Within PBEsol ΔSCF on r2SCAN+rVV10 geometries, a C atom (in C12H10Co2O6; bonded to 3 C and Co) of reacted dicobalt hexacarbonyl tert-butylacetylene (rearranged) on (110) surface of molybdenum with a 2×1 superstructure of oxygen in threefold hollows at half-monolayer coverage (adsorbed at a surface density of 0.55 × 10¹⁴ per cm²) (remark: not checked against measurements; other products may be lower) is found to have a core-level C 1s binding-energy shift (relative to C bonded to 2 C and 2 Co in gaseous CCTBA, after adding the adsorbate-free surface's work function) of -0.77 eV.
An In atom (bonded to 5 O; 3.24 Å from the defect) at interstitial H (charge -1; as H on metal; nearest metals Zn at 1.7 Å, In at 1.9 Å, In at 3.1 Å, Zn at 3.2 Å and In at 3.2 Å) in amorphous multicomponent oxide with In, Ga and Zn cations in a mole ratio of 4:1:1 was studied in r²SCAN (remark: such values missed their lab check, which had only other elements; a learned potential made the glass; usually not the lowest form at this charge; the sign means little, as η is near 1), where its C_Q (e²qQ/h) of ¹¹⁵In equals 155 MHz and its ηQ equals 0.91.